DFT results

transition-state theory on HSE06-D3(BJ)//r2SCAN+rVV10 predicts that the reaction O-H* + HfCl4 → O-HfCl3* + HCl at a full inhibitor layer of butanethiol (bound by BuSH + NH2* → C4H9S* + NH3; 3.8 per nm²) on amine-functionalized monoclinic HfO2(001) bearing 3.8 bridging NH2 and 3.8 bridging OH groups per square nanometer (1.06 nm² supercell, gas pressure 10 Pa) (remark: not checked against measurements; from a constrained structure, not a true saddle; other bonds change too; the slab has a lower form; the top is only an upper limit; the top may be a constrained point on the way into the layer; with estimated vibrations) has a log10 of the net turnover frequency in s⁻¹ at 150 °C, neglecting competing reactions of -1.7, a log10 of the net turnover frequency in s⁻¹ at 250 °C, neglecting competing reactions of -1.5 and a log10 of the net turnover frequency in s⁻¹ at 350 °C, neglecting competing reactions of -1.4.

optB88-vdW//r2SCAN+rVV10 gives the reaction Ru(EtCp)(NC4H4) → Ru(EtCp)* + NC4H4* (Ru(EtCp)(NC4H4) = (ethylcyclopentadienyl)(pyrrolyl)ruthenium) on bare TiN(100) slab (1.16 nm² periodic slab model) (remark: r2SCAN+rVV10 missed its lab check on barriers; a higher saddle may lie on the way; an approximate top, which may be no true saddle) an apparent barrier (transition state vs. separated reactants) of -0.59 eV.